Calculations on MgNbO4 (space group P-1) with r2SCAN+rVV10 yield a ρ_calc of 4.09 g/cc, an energy above the lowest-energy combination of other phases of 130 meV/atom and a cohesion energy of 5.98 eV per atom.